DFT results

We ran r²SCAN+rVV10 on the reaction N-H* + Cu(acac)2 → N-Cu(acac)* + Hacac (first ligand exchange) on β-Si3N4(0001) with 6.0 NH2 and 6.0 NH per nm² (1.50 nm² cell) and found that its product-state bond length of the newly formed Cu–N bond is 1.95 Å.